First-principles data

With transition-state theory on ωB97M-V//r²SCAN+rVV10, we obtain for HfCl4 adsorbed on α-cristobalite SiO2(101) surface with a single-silanol density of 4.9 nm⁻² (in-plane cell area 1.63 nm², pressure of the gas 10 Pa) (remark: not checked against measurements) a lg θeq for molecular adsorption at 250 °C, with no reactions considered of -2.6.